Crystal & Space group & Theory & Density of states within about 0.2 eV of the Fermi energy [states/eV per atom] \\
\hline
Ga2B2AsBi3 & C2 & r2SCAN & 0.014 \\